Computed values

Compound	Method	Remark	D_0 [eV]
the gas-phase dissociation MoBr2(CO) → MoBr2 + CO	B2GP-PLYP-D3(BJ)//ωB97X-D3(BJ)	not checked against measurements	1.12
Fe–C6H6 bond cleavage in gas-phase Fe(C6H6)	ωB97M-V//ωB97X-D3(BJ)	not checked against measurements; unsure, as CCSD(T) disagrees; spin-contaminated	0.29